formula; symmetry; system; method; remark; result
adsorbed CH3OH on Ir(111) with preadsorbed CH2CHCH2 at 2.9 per nm²; -; surface cell area 1.03 nm²; rev-vdW-DF2; -; "q_ads (Bader) -0.06 e; work-function difference between the surface with and without the adsorbate 0.18 eV; highest harmonic vibrational frequency of the adsorbate 3361 cm⁻¹"
the reaction MoHCp(CO)3* → MoCp(CO)3* + H* on Mo(110) precovered with 1.7 (Cp) per nm²; -; 1.75 nm² cell; harmonic transition-state theory on RPBE//rev-vdW-DF2; may be too fast, as any rise to the separated fragments isn't counted; log10 of the reactive sticking probability at 300 °C, assuming no blocking by the layer 0.0
amorphous Ga-Zn-O with Ga:Zn = 5:1; -; Ga atom (bonded to 4 O at 1.80 to 1.89 Å), no defects, quench #6; DFT-r2SCAN; "such values missed their lab check; a learned potential made the glass; the sign means little, as η is near 1"; "⁷¹Ga NMR quadrupolar coupling parameter C_Q -15.4 MHz; EFG asymmetry parameter η 0.92"
tetragonal SrTiO3; I4/mcm; Au on Ti's site, charge 0, spin 1/2, about C1 symmetry, nucleus: O with 1 Ti at 1.87 Å, 1 Au at 2.14 Å and 3 Sr at 2.54 to 2.89 Å, 2.14 Å from the atom with the most spin; r²SCAN on HSE06 geometries; "this charge is never the stable one; some of the distortion may be the host's own; in a test radical the isotropic part was over 25% off the all-electron value"; "isotropic hyperfine parameter a for ¹⁷O -118 MHz; anisotropic part b of the ¹⁷O hyperfine interaction (A∥ = a_iso + 2b) -31.9 MHz"
β-gallium sesquioxide; -; defect pair of a calcium-on-gallium substitution and an oxygen vacancy defect, 3 Ga around the O site (mean 1.91 Å) and 6 O around the Ga site (mean 2.00 Å), M = 1 μ_B for charge 0, 0 μ_B for charge -1, charge -1 in its metastable form; DFT-HSE06; "one charge is never the lowest (negative U); the host also self-traps holes; such values missed their lab check"; PL FWHM (0 K, hole capture, initial charge -1) 0.52 eV
interstitial H in amorphous In-Ga-Sn oxide (In:Ga:Sn = 1:1:1); -; -; HSE06 (relaxed in HSE06); "a learned potential made the glass; not checked against measurements; the RPA puts such levels lower in energy; some of its traps are shallow in r2SCAN, and may ionise in a larger cell"; "σ of ε(+1/-1) over sites 0.23 eV; standard deviation over sites of the transition level ε(+1/-1), including any exothermic hop at each charge 0.24 eV"
Cl transfer to the surface (Si2Cl6* → SiCl2SiCl3* + Cl*) on the Si-terminated TaSi2(10-12) slab with a preadsorbed F layer of 15.7 atoms nm⁻²; -; surface cell area 1.53 nm²; harmonic transition-state theory on r²SCAN+rVV10//rev-vdW-DF2; "the same calculation in rev-vdW-DF2 missed its lab check on clean surfaces' barriers; the layer has a lower arrangement that the search missed; the barrier may be far too high, as the path may not begin at the reactant's lowest pose; the surface itself rearranges; counts from the reactant's rearranged layer; the top may be too high, as its layer is in a higher form than the reactant's; the search may have missed a lower arrangement of the layer; may include a further rebuilding of the surface; no saddle was found on the path; may be too fast, as any rise to the separated fragments isn't counted"; log10 of the reactive sticking probability at 300 °C, assuming no blocking by the layer -21.9
reaction Ni(acac)2* → Ni(acac)* + acac* on Al-terminated NiAl(100); -; acac: acetylacetonate; r²SCAN+rVV10//rev-vdW-DF2; this method puts whole depositions too far uphill; reaction energy for separately adsorbed reactants and products -0.60 eV
C; Fd-3m; Ga on C's site, charge 0, spin 1/2, about C3v symmetry, nucleus: C with 4 C at 1.52 to 1.55 Å, 5.29 Å from the atom with the most spin, mean of 3 alike; PBEsol on HSE06 geometries; -; "isotropic ¹³C hyperfine coupling constant 2.34 MHz; dipolar ¹³C hyperfine coupling constant T (A∥ = a_iso + 2T) 1.29 MHz; Voronoi spin population of the atom 0.009 electrons"
amorphous Ga-Zn-O with Ga:Zn = 1:1; -; "O atom (bonded to 2 Ga and 1 Zn; 3.69 Å from the defect) at interstitial H (charge +1; as a hydroxyl; nearest metals Ga at 2.4 Å, Ga at 2.4 Å, Zn at 2.5 Å, Zn at 2.6 Å and Zn at 2.9 Å)"; DFT-r2SCAN; "such values missed their lab check; a learned potential made the glass"; "¹⁷O quadrupolar coupling constant C_Q 6.15 MHz; EFG asymmetry parameter η 0.37"
the aqueous cleavage of the Ge-O bond of Ge(SiH3)3-OH (a cluster model of SiGe) by HCl; -; 3 further explicit waters, etchant at 1 mol/L, its parts already together, associative path; r²SCAN-D4/SMD//B3LYP-D4; this method missed its lab check; "Δ‡G at 25 °C (greatest increase from the reactants or any preceding local minimum) 32.9 kJ mol⁻¹; log10 k (Eyring, per bond, k in s⁻¹, 25 °C, 1 M preassociated etchant) 7.0"
amorphous indium gallium zinc oxide with an atomic ratio of In:Ga:Zn = 3:2:1; -; "Zn atom (bonded to 4 O; 2.44 Å from the defect) at interstitial H (charge +1; as a hydroxyl; nearest metals Ga at 2.4 Å, Zn at 2.4 Å, Zn at 2.6 Å, In at 2.6 Å and In at 2.7 Å)"; LAK on r²SCAN geometries; "such values missed their lab check; a learned potential made the glass; the sign means little, as η is near 1"; C_Q (e²qQ/h) of ⁶⁷Zn -25.7 MHz
GaAlSb2; P-4m2; silicon-on-gallium substitution, chemically ordered alloy; r²SCAN+rVV10 with HSE06 band edges; this method missed its lab check; "highest stable charge q 1 e; lower end of the stable charge-state range 0.00 e"
titanium(III) nitride; Fm-3m; open-type step running in the [11-2] direction on the (111) facet with titanium termination, step one layer high on the unreconstructed (7 11 9) vicinal surface (terrace width 13.4 Å), edge termination ranked second in PBEsol energy at midway μ, least-coordinated atom Ti, 2-fold, same composition as bulk and terraces; DFT-PBEsol; "the same calculation in r2SCAN+rVV10 missed its lab check; the unreconstructed terrace may be unstable against steps"; "step energy per repeat unit along the edge 679 meV; step energy per unit length 131.6 meV/Å"
TiF4(g) + 6 SiH3Cl(g) → TiSi2(s) + SiF4(g) + 3 SiCl2(g) + 9 H2(g); -; -; CCSD(T) with measured sublimation enthalpies and rev-vdW-DF2's formation energy of the solid; -; ΔHr at 298 K 1.72 eV
wurtzite gallium mononitride; P6_3mc; defect pair of an iron-on-gallium substitution and a tin-on-gallium substitution, charge +1, spin 5/2, about Cs symmetry, nucleus: Sn with 4 N at 2.03 to 2.04 Å, part of the defect, 3.24 Å from the atom with the most spin; DD-PBE0 on HSE06 geometries; -; Voronoi spin population of the atom 0.008 electrons
gaseous TaO(OH); -; name: hydroxooxotantalum; r²SCAN-D4//ωB97X-D3(BJ); "not checked against measurements; lacks much of the ion's spin-orbit lowering"; EA_ad 1.14 eV
SiH2I adsorbate on Si-terminated CoSi2(111) bearing 5.4 Co atoms nm⁻²; -; surface cell area 1.12 nm²; r²SCAN+rVV10//rev-vdW-DF2; "the same calculation in rev-vdW-DF2 missed its lab check on clean surfaces; may include the slab's own magnetism"; "reaction energy to form it from the gases SiH4, HI and H2 -3.71 eV; change in adsorption energy relative to the clean surface (positive = weaker binding) -1.76 eV"
dinickel silicide; Pnma; neutral nickel vacancy defect, chemical-potential range limited by precipitation of the pure elements or by vacancies forming spontaneously, without other compounds as competing phases; optB86b-vdW on r²SCAN geometries; not checked against measurements; "E_f (Ni-rich) 1.16 eV; E_f (Si-rich) 0.36 eV"
Se-doped InN (P63mc, 2.78% of N sites substituted, 8.9×10²⁰ cm⁻³); -; without spin-orbit coupling, periodic arrangement of neutral dopant atoms, undoped bulk r2SCAN cell dimensions; DFT-r2SCAN; not checked against measurements; penetration of the Fermi level into the conduction band of the impurity-free host with as many electrons in a uniform positive background 1.585 eV
the aqueous oxidation of the Si-H bond of Si(SiH3)(OH)2-H (a cluster model of silicon) by H2SO5; -; 3 further explicit waters, etchant at 1 mol/L, its parts already together, multistep oxidation; r²SCAN-D4/SMD//B3LYP-D4; this method missed its lab check; "G_rel of the reactant complex (RC) at 25 °C, with the infinitely separated reactants set to zero 10.5 kJ mol⁻¹; first transition-state free energy with respect to infinitely separated reactants (silicon–oxygen bond formation and hydrogen transfer, 25 °C) 49.8 kJ mol⁻¹; ΔG of the adduct intermediate with respect to the separate reactants at 25 °C 35.4 kJ mol⁻¹; Gibbs energy of the second transition state relative to the separated reactants, H–O forms, Si–H breaks, O–O breaks and 2 H transfers, 25 °C 43.5 kJ mol⁻¹; ΔGPC relative to isolated reactants (T = 25 °C) -444.4 kJ mol⁻¹"
amorphous SiO2 slab bearing 4.1 OH per square nanometer of surface; -; "band of the Si-O stretch of OH bonded to Si (mixed with the motion of the slab's own bonds; the lower in wavenumber of 2 such; 4 modes per cell) at the reacting site before the step O-H* + O-Ru(C5H5)* → (O)2Ru* + CpH (earlier: RuCp2 binds at O-H and loses Cp as CpH), cell area 1.5 nm²"; r²SCAN+rVV10; one small patch, and a learned potential made the glass; "d_avg of the bonds involved in the stretching mode 1.624 Å; interatomic force constant along the bond axis, from the Cartesian Hessian 27.5 eV/Å²; contrib. of named motion to band 61 %"
(111)-oriented bixbyite Y2O3 with a bare surface; -; "Cl atom (bonded to Mo, and to Y of the surface; Cl-Mo 2.67 Å, Cl-surface Y 2.77 Å) of intact adsorbed MoO2Cl2, surface concentration Γ = 0.52 nm⁻²"; r²SCAN ΔSCF on r²SCAN+rVV10 geometries; "not checked against measurements; partly dissociated, with a bond stretched by over 18%; at best metastable, as a reacted form is lower"; "Cl 2p3/2 binding energy shift relative to Cl bonded to Mo in gas-phase MoO2Cl2 -3.11 eV; Cl 2p3/2 CLS in the initial-state approximation, relative to Cl bonded to Mo in isolated MoO2Cl2 molecules -1.95 eV; Cl 2p3/2 BE shift due to final-state effects, referenced to Cl bound to Mo in MoO2Cl2 vapor -1.16 eV"
gaseous CoCl2(SMe2); -; name: dichloro(dimethyl sulfide)cobalt; binary-encounter-Bethe (BEB) theory on G0W0 levels//ωB97X-D3(BJ); not checked against measurements; "electron-impact ionisation rate coefficient for Maxwellian electrons at kT = 2 eV 4.3e-16 m³/s; electron-impact ionisation rate coefficient for Maxwellian electrons at kT = 3 eV 3.7e-15 m³/s; electron-impact ionisation rate coefficient for Maxwellian electrons at kT = 5 eV 2.5e-14 m³/s; electron-impact ionisation rate coefficient for Maxwellian electrons at kT = 10 eV 1.3e-13 m³/s"
p(2×1)-O/W(110) (0.5 ML, threefold hollow); -; "O atom (in CH3O; bonded to C, and to 3 W of the surface) of the adsorbed product of the step MeOH → OMe* + H* (MeOH dissociates at a bond to H), surface concentration Γ = 0.88 nm⁻²"; r²SCAN+rVV10; the product may have lower forms; "O-C bond distance 1.45 Å; shortest O–W bond length to the surface 2.08 Å; maximum O–W bond distance to the substrate 2.25 Å; vertical distance above the highest heavy atom of the adsorbate-free surface 0.3 Å"
cation-deficient wurtzite AlN with 2.08% of cation sites vacant to compensate Zr on 6.25% of cation sites; -; (0001) film, +2% biaxial strain, Al44Zr3N48 SQS cell, homogeneous polarization switching via the h-BN-like structure; DFT-r2SCAN; not checked against measurements; "ferroelectric switching barrier 209.3 meV per formula unit; energy offset of the reversed-polarization state from the starting state, without dopant migration 0.1 meV per formula unit; ferroelectric polarization Ps along c, half of the total reversal 2P_s 115.6 μC cm⁻²"
OH⁻-mediated scission of the Si–O bond of the SiGe cluster model SiH2(GeH3)-OH in water; -; associative pathway, 3 additional explicit waters, etchant concentration 1 mol/L; ωB97M-V/SMD//B3LYP-D4; this method missed its lab check; "G_rel of the reactant complex (RC) at 25 °C, with the infinitely separated reactants set to zero -12.5 kJ mol⁻¹; relative Gibbs energy of TS1 (Si-O formation, 25 °C, separated reactants taken as zero) 43.2 kJ mol⁻¹; ΔG of the adduct intermediate with respect to the separate reactants at 25 °C 3.0 kJ mol⁻¹; Gibbs energy of the Si–O cleavage/H-transfer transition state TS2 at 25 °C relative to the reactants at infinite separation 38.0 kJ mol⁻¹; ΔGPC relative to isolated reactants (T = 25 °C) -13.3 kJ mol⁻¹"
alpha-quartz germanium(IV) oxide; P3_121; defect pair of a fluorine-on-oxygen substitution and a germanium vacancy defect, charge 0, spin 1/2, about C1 symmetry, nucleus: Ge with 4 O at 1.73 to 1.74 Å, 4.39 Å from the atom with the most spin; r²SCAN on HSE06 geometries; -; "⁷³Ge quadrupolar coupling constant 6.78 MHz; Voronoi spin population of the atom 0.000 electrons"
Zr(CH3CH(CH2)CH3)CpCl2 adsorbed on Al-terminated D023-ZrAl3(110); -; -; rev-vdW-DF2; -; "q_ads (Bader) -1.25 e; ΔΦ (after minus before adsorption) at one adsorbate per 2.45 nm² -0.33 eV; highest harmonic vibrational frequency of the adsorbate 3173 cm⁻¹"
diamond-cubic germanium; -; phosphorus-vacancy complex, at the measured lattice, charge 0, spin 1/2, about Cs symmetry, nucleus: P with 3 Ge at 2.38 Å, part of the defect, 3.75 Å from the atom with the most spin; r²SCAN on HSE06 geometries; "probably depends on the cell's size; sensitive to the k-mesh; rough, as it's sensitive to the k-mesh; the isotropic part lacks core polarization"; "isotropic hfcc a(³¹P) 9.35 MHz; ³¹P dipolar HFC A_dip (A∥ = A_iso + 2A_dip) 0.34 MHz"
GeSe in non-crystalline form; -; reaction Ge-Ge + CH3OH → Ge-OCH3 + H-Ge of one molecule with one Ge-Ge bond, d(Ge–Ge) = 2.52 Å, bond selected for a low-lying TS and product, attacked Ge bonded to 3 Se + 1 Ge, leaving Ge bonded to 2 Se + 2 Ge, angles 96°, 102°, 140° to the bond; r²SCAN+rVV10; "barely checked against measurements; a learned potential made the glass; other bonds change too; probably about 0.2 eV too low, to judge by coupled cluster on molecules; a higher saddle may lie on the way"; "ETS (vs. free gas + empty glass) 1.22 eV; activation energy relative to the molecule's lowest-energy state next to the bond 1.26 eV"
MgZn7Se8; F-43m; indium-on-zinc substitution, ordered compound, not a random alloy, Wyckoff site 4b, 4 × Se at d_avg = 2.47 Å; DFT-r2SCAN; -; Bader charge on In for defect charge state q = +1 1.18 e